DFT results

crystal & symmetry & functional & remark & mixing energy relative to Fe4Ni and W4Ni in the Fmmm structure [meV atom⁻¹] \\
\hline
Fe2NiW2 & Cmmm & WC & doubtful: it includes the strain energy of another functional's geometry & 80.18 \\